DFT results

## Cu2GeS3 [Imm2]
vdW-DF results
remark: doubtful: it includes the strain energy of another functional's geometry
energy relative to the Cmc21 phase: -9.190 meV per atom